Simulation summary

HSE06 run on stannite-type Cu2CdSnSe4, substitutional sulfur impurity at the selenium site, on 1 of 16 sublattice sites finished: calculated energy separation between the highest filled and lowest empty states = 0.650 eV